Simulation summary

| Crystal | Case | Method | Remark | Result |
|---|---|---|---|---|
| N on O's site with added H near the interface of amorphous HfO2 on amorphous InGa3Zn2O8 | 6.4 Å into the amorphous InGa3Zn2O8 from interface 1 | r2SCAN meta-GGA | one site in one model; includes a wider rearrangement of the stack; its depth differs with its charge; not checked against measurements | Eb(H) at EF = EV of a-InGa3Zn2O8 (vs. free H atom, Eb > 0 means bound) 4.48 eV |
| V_O–H complex near the a-SiO2/a-InGaZnO4 interface | 0.3 Å into the amorphous SiO2 from interface 1 | HISS | one site in one model; not checked against measurements | binding energy Eb referenced to an isolated H atom, positive for a bound state, with the defect charge unchanged at +1 3.95 eV; dissociation energy for release of a free H atom, EF = E_CBM of a-InGaZnO4 3.41 eV |
| W replacing In, plus added H, near the interface of an amorphous Al2O3 layer on amorphous In3GaZn2O8 | 2.5 Å into the amorphous In3GaZn2O8 from interface 1 | HSE06 hybrid DFT | one site in one model; includes a wider rearrangement of the stack; its depth differs with its charge; not checked against measurements | Eb(H) at EF = EV of a-In3GaZn2O8 (vs. free H atom, Eb > 0 means bound) 5.93 eV; energy released on binding a free H atom, with the Fermi level at mid-gap of amorphous In3GaZn2O8 4.79 eV; dissociation energy for release of a free H atom, EF = E_CBM of a-In3GaZn2O8 3.66 eV |
| substitutional P on the Si site with added H near the SiO2/Si(001) interface | 3.7 Å into the Si from interface 1 | HSE06 hybrid DFT | one site in one model; not checked against measurements | hydrogen binding energy referenced to the free atom for a Fermi level at the silicon valence band edge (positive when bound) 1.21 eV; dissociation energy to release a free H atom with the Fermi level at midgap of Si (positive if bound) 1.36 eV; H binding energy with respect to the isolated atom, Fermi energy at the conduction-band edge of Si (positive if binding is favourable) 1.93 eV |
| V_Zn + H near the interface of an amorphous HfO2 film on amorphous InGaZn4O7 | 2.2 Å into the amorphous InGaZn4O7 from interface 1 | HSE06 hybrid DFT | one site in one model; includes a wider rearrangement of the stack; the passivant doesn't stay bonded at the defect; its depth differs with its charge; not checked against measurements | dissociation energy for release of a free H atom, EF = E_CBM of a-InGaZn4O7 3.24 eV |
| Sn replacing Zn, plus added H, near the interface of an amorphous Al2O3 layer on amorphous InGaZn4O7 | 6.8 Å into the amorphous InGaZn4O7 from interface 1 | HSE06 hybrid DFT | one site in one model; not checked against measurements | binding energy Eb referenced to an isolated H atom, positive for a bound state, with the defect charge unchanged at +2 1.69 eV; Eb(H) at EF = EV of a-InGaZn4O7 (vs. free H atom, Eb > 0 means bound) 4.73 eV; energy released on binding a free H atom, with the Fermi level at mid-gap of amorphous InGaZn4O7 3.49 eV; dissociation energy for release of a free H atom, EF = E_CBM of a-InGaZn4O7 2.42 eV |
| Sn_In-H complex near the amorphous Al2O3/bixbyite In2O3(001) interface | 6.6 Å into the bixbyite In2O3 from interface 1 | HISS | one site in one model; not checked against measurements | H binding energy Eb (vs. free atom, EF at the bixbyite In2O3 VBM, positive = bound) 5.23 eV; binding energy relative to an isolated H atom with the Fermi level at midgap of bixbyite In2O3 (positive = bound) 3.46 eV; E_bind(H) (isolated-atom reference, exothermic positive, EF = E_CBM of bixbyite In2O3) 1.68 eV |
| V_O–H complex near the a-Al2O3/a-SiO2 interface | 1.2 Å into the amorphous Al2O3 from interface 1 | HISS | one site in one model; a nearby site is lower; a lower state of another sort isn't counted; includes a wider rearrangement of the stack; a lower structure may be missing; the passivant doesn't stay bonded at the defect; not checked against measurements | Eb(H) at EF = EV of a-Al2O3 (vs. free H atom, Eb > 0 means bound) 5.07 eV |
| V_O–H complex near the a-HfO2/a-In2O3 interface | 6.5 Å into the amorphous In2O3 from interface 1 | HISS | one site in one model; not checked against measurements | binding energy Eb referenced to an isolated H atom, positive for a bound state, with the defect charge unchanged at +1 3.07 eV |
| V_Ga + H near the interface of an amorphous Al2O3 film on amorphous InGaZnO4 | 2.2 Å into the amorphous InGaZnO4 from interface 1 | r2SCAN meta-GGA | one site in one model; includes a wider rearrangement of the stack; the passivant doesn't stay bonded at the defect; an unsure charge correction; not checked against measurements | Eb(H) at EF = EV of a-InGaZnO4 (vs. free H atom, Eb > 0 means bound) 5.01 eV |
| W replacing In, plus added H, near the interface of an amorphous HfO2 layer on amorphous In3GaZn2O8 | 1.3 Å into the amorphous In3GaZn2O8 from interface 1 | HSE06 hybrid DFT | one site in one model; includes a wider rearrangement of the stack; its depth differs with its charge; not checked against measurements | binding energy Eb referenced to an isolated H atom, positive for a bound state, with the defect charge unchanged at +3 2.62 eV; Eb(H) at EF = EV of a-In3GaZn2O8 (vs. free H atom, Eb > 0 means bound) 5.05 eV; energy released on binding a free H atom, with the Fermi level at mid-gap of amorphous In3GaZn2O8 3.92 eV; dissociation energy for release of a free H atom, EF = E_CBM of a-In3GaZn2O8 2.79 eV |
| Si dangling bond (backed by two N and one O) with added H near the interface of Si4O5N2 on Si(001) | 4.1 Å into the amorphous Si4O5N2 from interface 1 | HSE06 hybrid DFT | one site in one model; a lower structure may be missing; not checked against measurements | binding energy Eb referenced to an isolated H atom, positive for a bound state, with the defect charge unchanged at 0 2.96 eV; hydrogen binding energy referenced to the free atom for a Fermi level at the silicon valence band edge (positive when bound) 2.96 eV; dissociation energy to release a free H atom with the Fermi level at midgap of Si (positive if bound) 2.96 eV; H binding energy with respect to the isolated atom, Fermi energy at the conduction-band edge of Si (positive if binding is favourable) 2.96 eV |
| an As dangling bond (backed by two Ga and one In) with added H near the interface of Al2O3 on In0.5Ga0.5As(110) | 0.6 Å into the In0.5Ga0.5As from interface 1, the upper (110) face of In0.5Ga0.5As against Al2O3 | HISS | one site in one model; the defect moves or rebonds away from this site; a lower structure may be missing; not checked against measurements | binding energy Eb referenced to an isolated H atom, positive for a bound state, with the defect charge unchanged at 0 2.20 eV; binding energy (BE) relative to gas-phase atomic H (EF − E_VBM = 0 in In0.5Ga0.5As, positive means bound) 2.20 eV; energy released on binding a free H atom with the Fermi level in the middle of the In0.5Ga0.5As band gap 1.89 eV; binding energy relative to an isolated H atom with the Fermi level at the conduction band minimum of In0.5Ga0.5As (positive = bound) 1.47 eV |
| C_Si + H near the 4H-SiC/SiO2 interface (polar faces) | 3.2 Å into the 4H-SiC from interface 1, the Si face, (0001), of 4H-SiC against SiO2 | HISS | one site in one model; the passivant doesn't stay bonded at the defect; not checked against measurements | binding energy Eb referenced to an isolated H atom, positive for a bound state, with the defect charge unchanged at +1 3.93 eV; binding energy Eb referenced to an isolated H atom, positive for a bound state, with the defect charge unchanged at 0 2.18 eV; binding energy relative to an isolated H atom (positive if bound) with the Fermi level at the 4H-SiC valence band maximum 3.90 eV; binding energy with respect to free atomic hydrogen for a mid-gap Fermi level in 4H-SiC (positive means favourable) 2.18 eV |
| W replacing Ga, plus added H, near the interface of an amorphous Al2O3 layer on amorphous InGa3Zn2O8 | 0.6 Å into the amorphous InGa3Zn2O8 from interface 1 | HISS | one site in one model; includes a wider rearrangement of the stack; the passivant doesn't stay bonded at the defect; not checked against measurements | binding energy Eb referenced to an isolated H atom, positive for a bound state, with the defect charge unchanged at +3 2.13 eV |